Task: estimate the DFT (r2SCAN) result for Ba2 In1 Pd3 in R3̄m (remark: metallic, and in good metals electrons carry most of the heat).
Answer: B/G 3.78, longitudinal sound velocity vL 3.22 km/s, shear-wave speed cs 1.42 km/s, mean sound velocity vm 1.61 km/s, Debye temperature TD 166 K and minimum lattice thermal conductivity 0.41 W/m·K

Task: estimate the DFT (r2SCAN) result for Ba2 Br1 O3 Sc1 in P4/nmm.
Answer: B/G 1.54, longitudinal sound velocity vL 4.33 km/s, shear-wave speed cs 2.55 km/s, mean sound velocity vm 2.83 km/s, Debye temperature TD 312 K and minimum lattice thermal conductivity 0.72 W/m·K

Q: What does r²SCAN+U give for Ca2 Fe1 O6 Rh1 in P1̄?
A: The B/G is 2.68, the longitudinal sound velocity vL is 7.23 km/s, the shear-wave speed cs is 3.61 km/s, the mean sound velocity vm is 4.05 km/s, the Debye temperature TD is 537 K and the minimum lattice thermal conductivity is 1.6 W/m·K.

Task: estimate the DFT (r2SCAN) result for As1 Np1 S1 in P2₁/m (remark: metallic, and in good metals electrons carry most of the heat).
Answer: B/G 1.39, longitudinal sound velocity vL 4.13 km/s, shear-wave speed cs 2.51 km/s, mean sound velocity vm 2.77 km/s, Debye temperature TD 295 K and minimum lattice thermal conductivity 0.65 W/m·K